Calculated properties

Y₄SiGeS₂ (I4̄m2), (100) face, 8.5 Å thick by SG4 => mean density of states in a window of roughly ±0.2 eV centred on EF 0.268 states/eV per atom
La₅AgZn₄, (110)-cut slab, t ≈ 8 Å, outermost Ag atoms replaced with Li by DFT (r2SCAN) => mean density of states in a window of roughly ±0.2 eV centred on EF 0.914 states/eV per atom
Ti2V2C3N (R-3m), Sn substituting for V, 1 in 8 by DFT (LDA) => mean density of states in a window of roughly ±0.4 eV centred on EF 0.446 states/eV per atom
KTlCu₂Cl₄ (I222), (100) face, 11.0 Å thick by DFT (PBEsol) => ionization potential 5.95 eV
LaRu2Ga2B (P4/mmm) by DFT (PBEsol) => mean density of states in a window of roughly ±0.4 eV centred on EF 0.352 states/eV per atom
MoTlOI4 (P1), neutral I-on-Tl antisite, 28-atom cell by DFT (LDA) (remark: not the ground state; doubtful: the moment doesn't fit the electron count, so bands are partly filled on this k-mesh) => total spin magnetic moment of the cell 1.77 Bohr magnetons, highest spin moment of any atom 0.586 Bohr magnetons
Mg2InPN4 (Pmn21), Ge substituting for In, 1 in 8 by DFT (r2SCAN) => a 6.435 Å, b-axis length 5.658 Å, lattice constant c 5.202 Å, ⟨dNN⟩ (dopant site, 4-fold coordination) 1.892 Å, ΔV/V (per-atom volumes) -0.604 %
L21 HfPd₂Sn by hybrid DFT (HSE06) => mean density of states in a window of roughly ±0.4 eV centred on EF 0.287 states/eV per atom
Y₂RuF₂ (I4/mmm), (100) face, 7.0 Å thick by DFT (PBEsol) => ⟨dNN⟩ 2.367 Å, film thickness t from the outermost nuclear positions 7.173 Å, minimum nearest-neighbour distance 2.192 Å
Hg₃ZnSeTe₃ (Pmm2), In_Hg defect (next to 2 Se and 2 Te), sublattice concentration 1/12 by DFT (r2SCAN) => theoretical electronic gap between occupied and empty levels 0.000 eV
PrNi₄Cd (F4̄3m) by DFT (r2SCAN) => mean density of states in a window of roughly ±0.4 eV centred on EF 1.168 states/eV per atom, spin polarization near the Fermi level 68.35 %, highest spin moment of any atom 1.934 Bohr magnetons
InSe, (001)-cut slab, t ≈ 9 Å, outermost In atoms replaced with Ga by rMS-RPBEl => theoretical VBM–CBM gap 0.00 eV